First-principles data

Hg2ZnTe3 (Cc), (010) slab, thickness t = 20.3 Å; N12 (remark: doubtful: it includes the strain energy of another functional's geometry); γ_surf 0.1 J m-2
HgRhF6 (R-3), Au(Hg) defect, substitution level 1/4; DFT-HSE06 (remark: doubtful: the run may have ended in a false, metastable or unconverged electronic or spin state); theoretical largest energy gap near the Fermi level 1.354 eV; theoretical occupied-unoccupied gap 0.000 eV